First-principles data

Calculations on O₂* → 2 O* on MeCp-precovered Rh(211) (1.7 MeCp nm⁻²) (1.78 nm² cell) with r2SCAN+rVV10//rev-vdW-DF2 (remark: the same calculation in rev-vdW-DF2 missed its lab check on clean surfaces' barriers; the layer rearranges into a lower form than its reference; it may split as it lands; the layer has a lower arrangement that the search missed; counts from the reactant's rearranged layer; the top may be too high, as its layer is in a higher form than the reactant's; the slab's lower magnetic state isn't used) yield an activation barrier from the adsorbed reactant of 0.27 eV. With HSE06-D3(BJ)//r2SCAN+rVV10, we obtain for the etch step (*Si)SnF3 → *SiF + SnF2(g) (SnF2 leaving; once the site has reacted with 2 F2; Sn in place of the reacting Si atom) on fluorine-passivated Si(100)-2×1 surface with one fluorine atom on each dimer atom (1.18 nm² cell) (remark: its k-points omit Γ, so the gap may be too wide) a calculated gap of the thin slab with its surface states (before the step) of 2.09 eV, a highest occupied level of the slab (before the step, relative to vacuum) of -7.54 eV and a lowest unoccupied level of the slab (before the step, relative to vacuum) of -5.46 eV. Calculations on Ta_Hf-N_O in o-HfO₂ (#29) (in its lowest form at each charge) with HSE06 (remark: the supercell may bias an open shell's anisotropy; not checked against measurements) yield a transition level above the valence band top at a hydrostatic volume change of -1.5% (0/-1) of 5.135 eV, a transition level above the valence band top at a hydrostatic volume change of +1.5% (0/-1) of 5.003 eV, a transition level above the valence band top at -2% biaxial strain in the (001) plane (0/-1) of 5.132 eV, a transition level above the valence band top at +2% biaxial strain in the (001) plane (0/-1) of 4.957 eV, a transition level above the valence band top at -1% strain under uniaxial stress along [100] (0/-1) of 5.045 eV and a transition level above the valence band top at +1% strain under uniaxial stress along [100] (0/-1) of 5.086 eV. With HSE06 ΔSCF on r2SCAN+rVV10 geometries, we obtain for a C atom (in C2H5; bonded to 3 H and C) of reacted AlEt3 (split into C4H10Al (on Al and N) and C2H5 (on Al)) on clean AlN(101̄0) surface (coverage 1.08 per nm²) (remark: its lab check passed, but had no case like this; other products may be lower) a core-level C 1s binding energy (from the vacuum level of the adsorbate-free surface, calibrated to one measured line) of 289.63 eV. With optB86b-vdW on r2SCAN geometries, we obtain for hafnium diffusion by exchange with a vacancy in cubic C1 Nb1 (#225) (on Nb's site, paired with a vacancy of Nb) (remark: not checked against measurements) a solute-vacancy binding energy (positive if they attract) of -0.04 eV. With rev-vdW-DF2, we obtain for an antiparallel bilayer of MgCl2 sliding from AbC AcB to AbC BaC stacking (sites lettered from the bottom, anions in capitals) (remark: not checked against measurements; this method probably binds layers somewhat too strongly) an interlayer binding energy of 12.08 meV/Å², a sliding barrier of 9.33 meV per unit cell and a sliding barrier per area of 0.816 meV/Å². Calculations on the reaction HCl* → Cl* + H* on Si-terminated tetragonal WSi2(112) precovered with 7.2 N per nm² (1.24 nm² cell) with rev-vdW-DF2 (remark: this method missed its lab check on clean surfaces' barriers; the saddle has no imaginary mode on a rigid slab; the surface itself rearranges; any barrier to entering the layer is left out) yield an energy of the transition state relative to the gas-phase reactant of -0.20 eV. Calculations on the Rh_Zr defect in zircon-type ZrSiO₄ with r2SCAN with HSE06 band edges (remark: a further charge may be stable; the carriers may be the host's own; a charge may not be stable) yield a lowest stable charge of -4 e. With r2SCAN with semicore states, we obtain for a Zn atom (bonded to 5 O at 1.92 to 2.23 Å) in amorphous InGaZnO_x (In/Ga/Zn molar ratio 3/1/1) (defect-free, quenched sample 7) (remark: such values missed their lab check; a learned potential made the glass) a quadrupole coupling C_Q of ⁶⁷Zn of -28.2 MHz. Calculations on tetragonal Ba1 O3 Ti1 (#99) (tetragonal perovskite structure, in shear on (010) along [101], other stresses relaxed) with r2SCAN (remark: in r2SCAN the structure is unstable, or nearly so, even before it's strained) yield a volume change (at 1.4% shear strain) of 0.4 %. With LAK on r2SCAN geometries, we obtain for an O atom (bonded to 1 Ga and 3 Zn at 1.89 to 2.00 Å) in amorphous InGaZnO_x (In/Ga/Zn molar ratio 1/3/2) (defect-free, quenched sample 8) (remark: such values missed their lab check; a learned potential made the glass) a quadrupole coupling C_Q of ¹⁷O of 1.49 MHz. With r2SCAN+rVV10, we obtain for the band of the symmetric N-H stretch of weakly hydrogen-bonded NH2 bonded to Si (one mode per cell) at the reacting site before the step N-H* + B2H6 → N-B2H5* + H2 on (0001)-oriented β-Si₃N₄ with 6.0 NH₂ and 6.0 NH surface species per nm² (1.5 nm² cell) (remark: not checked against measurements) an infrared intensity (per cell, field normal to the surface) of 0.0 km/mol. Calculations on the O-transfer step from adsorbed CCHCH₂CHCCHCO to the Pt(111) surface, CCHCH₂CHCCHCO* → CCHCH₂CHCCHC* + O* with rev-vdW-DF2 (remark: not checked against measurements) yield a reaction energy (each species adsorbed separately) of 1.16 eV. With DD-PBE0 on HSE06 geometries, we obtain for Cuᵢ-Ga_Al in corundum (Al₂O₃) (charge +3, spin 1, about C1 symmetry, nucleus: O with 4 Al at 1.91 to 2.12 Å and 1 Cu at 1.92 Å, 1.92 Å from the atom with the most spin, the lower in isotropic coupling's size of 2 such) an isotropic ¹⁷O hyperfine coupling a of -19.9 MHz, an axial ¹⁷O hyperfine coupling b (A∥ = a + 2b) of -14.5 MHz, a quadrupole coupling eQVzz/h of ¹⁷O of -3.37 MHz and a net spin on the atom (in its Voronoi cell) of 0.150 electrons. With r2SCAN+rVV10//rev-vdW-DF2, we obtain for the reaction Ru(dmpd)* → Ru* + dmpd* on Ru(10-15) precovered with 13.3 O per nm² (1.35 nm² cell, dmpd: 2,4-dimethylpentadienyl) (remark: this method puts whole depositions too far uphill; the layer rearranges into a higher form than its reference, and a lower one may exist; the search may have missed a lower arrangement of the layer) a reaction energy (each species adsorbed separately) of 0.97 eV. Calculations on SiH₃N(CH₃)₂* on PF₃-precovered Ni-terminated δ-Ni₂Si(100) (cell axes ordered b < a < c, 2.9 PF₃ per nm²) (1.05 nm² cell) with rev-vdW-DF2 (remark: the layer rearranges into a higher form than its reference, and a lower one may exist; an adsorbed state may be short-lived; it may split as it lands) yield a shortest bond from adsorbate N to surface Ni of 2.11 Å, a shortest bond from adsorbate Si to surface Ni of 2.22 Å, a shortest bond from adsorbate Si to surface Si of 2.90 Å, a shortest bond from adsorbate H to surface Ni of 1.55 Å, a C-N bond length within the adsorbate of 1.49 Å and a N-Si bond length within the adsorbate of 1.85 Å.